{"compound": "triclinic C6H7FO3", "space_group": "P1", "system": "external pressure of 2 GPa", "method": "HSE06+BSE", "binding energy of the lowest zero-momentum exciton [eV]": 2.217, "n at 589 nm including e–h interaction": 1.695}
{"compound": "bcc Ar", "space_group": "Im-3m", "system": "at 6 GPa", "method": "HSE06+BSE", "binding energy of the lowest zero-momentum exciton [eV]": 1.433, "spectral position of the lowest-energy bright exciton [eV]": 9.609, "n at 589 nm including e–h interaction": 1.584, "measured": "Ar (solid, Fm-3m) at ambient pressure: exciton binding energy 2.1 eV (single crystal, n=1 Frenkel exciton), refractive index 1.29 (at 488 nm, 60 K)"}
{"compound": "Cs2KGaF6", "space_group": "Fm-3m", "system": "+3% uniaxial strain along [001]", "method": "HSE06+BSE", "binding energy of the lowest zero-momentum exciton [eV]": 1.808, "spectral position of the lowest-energy bright exciton [eV]": 7.037, "n at 589 nm including e–h interaction": 1.546}
{"compound": "scheelite LuNbO4", "space_group": "I41/a", "system": "+2.4% biaxial strain in the (001) plane", "method": "HSE06+BSE", "remark": "doubtful", "binding energy of the lowest zero-momentum exciton [eV]": 0.866, "spectral position of the lowest-energy bright exciton [eV]": 4.798, "n at 589 nm including e–h interaction": 2.212}